Calculated properties

| Compound | Symmetry | System | Functional | Remark | Surface energy per unit area [J m⁻²] |
|---|---|---|---|---|---|
| Na3Ca2BiO6 | Fddd | (001) surface, 14.9 Å film | LAK | doubtful: it includes the strain energy of another functional's geometry | 1.12 |
| NbRhNi2 | Pmmn | (001) surface, 13.8 Å film | LDA | doubtful: it includes the strain energy of another functional's geometry | 2.95 |
| Mo2CrRuN4 | P3m1 | (11-20) surface, 5.6 Å film | r2SCAN | - | 2.12 |
| Zr₅Fe₄Rh(101) | P4/mmm | 12.4 Å film | SevenNet-l3i5 (machine-learned potential) | - | 1.94 |
| TlInF3 | I4/mmm | (100) surface, 6.5 Å film | vdW-DF2 | doubtful: it includes the strain energy of another functional's geometry | 0.44 |
| HfCu₂(110) | I4/mmm | 6.9 Å film | LDA | doubtful: it includes the strain energy of another functional's geometry | 1.88 |
| YbB₆(110) | Pm-3m | 8.7 Å film | N12 | doubtful: it includes the strain energy of another functional's geometry | 3.21 |
| CsAlSe₂(001) | C2/c | 5.5 Å film | HSEsol | doubtful: it includes the strain energy of another functional's geometry | 0.42 |
| Ti₂Rh(001) | I4/mmm | 4.8 Å film | PET-OMat-S (machine-learned potential) | - | 2.28 |
| NiCu₃Al₃(11-20) | R3m | 6.7 Å film | PBEsol | - | 1.55 |
| Ta₄Nb₅(100) | I4/mmm | 9.8 Å film | r2SCAN | - | 2.58 |
| Ca₂AuGa(010) | Amm2 | 8.2 Å film | LDA | doubtful: it includes the strain energy of another functional's geometry | 0.89 |
| Pt₂Ag₃(110) | P4₂/m | 8.9 Å film | EAM (force field) | - | 2.03 |
| L12 YTl₃(111) | - | 10.8 Å film | sX-LDA | doubtful: it includes the strain energy of another functional's geometry | 0.69 |
| SnGeSiO₆(11-20) | P312 | 7.2 Å film | MACE-MPA-0 (machine-learned potential) | - | 1.19 |
| KIO₂F₂(100) | Pca2₁ | 4.1 Å film | SevenNet-l3i5 (machine-learned potential) | - | 0.16 |
| HfCoSi₃(100) | Cmmm | 7.6 Å film | PBEsol | - | 2.05 |
| Hf₃Rh₂PdAl₃(10-10) | P-62m | 12.3 Å film | r2SCAN | - | 2.26 |
| Pd3In2As | Cmc21 | (100) surface, 11.6 Å film | r2SCAN | doubtful: it includes the strain energy of another functional's geometry | 1.07 |
| LiLaAg₂P₂(10-10) | P-3m1 | 11.1 Å film | r2SCAN | doubtful: it includes the strain energy of another functional's geometry | 1.21 |
| ordered TiIn₀.₅Ga₀.₅(110) | P4/mmm | 4.1 Å film | r2SCAN-L | doubtful: it includes the strain energy of another functional's geometry | 1.41 |
| CsIF₆(11-20) | R-3 | 12.2 Å film | HSE06 | - | -0.03 |
| Mg₃Y₂Co₂(100) | Cmmm | 7.4 Å film | PET-OMat-S (machine-learned potential) | - | 1.07 |
| HfGeO4 | P4/nbm | (100) surface, 10.2 Å film | PBEsol | - | 1.10 |
| Pd2Au3Sn2 | C2/m | (010) surface, 5.2 Å film | PBEsol | - | 1.12 |
| TaMo | C2/m | (100) surface, 7.9 Å film | LDA | doubtful: it includes the strain energy of another functional's geometry | 3.44 |
| PuSb | Fm-3m | (110) surface, 10.9 Å film | PBEsol | - | 1.19 |
| AgCu₃(001) | Imma | 22.1 Å film | HSE12s | doubtful: it includes the strain energy of another functional's geometry | 0.88 |
| CdHg₄SeTe₄(100) | Imm2 | 9.1 Å film | r2SCAN+SOC | doubtful: it includes the strain energy of another functional's geometry | 0.17 |
| SrCuBiS₃(010) | P2₁/m | 5.9 Å film | SevenNet-l3i5 (machine-learned potential) | - | 0.53 |
| Pt₂AuTe₃(0001) | P-3m1 | 15.3 Å film | r2SCAN+SOC | doubtful: it includes the strain energy of another functional's geometry | 0.25 |
| B₃PAsSb(010) | Cm | 5.1 Å film | MACE-MPA-0 (machine-learned potential) | - | 0.84 |